At the EAM (force field) level, Ta3Ni (space group Pm-3n) shows an atomic volume of 16.5 Å3/atom.
According to BLYP, AlPd2Y (space group P63/mmc) (+2% biaxial strain in the (0001) plane) has an atomic volume of 20.3 Å3/atom.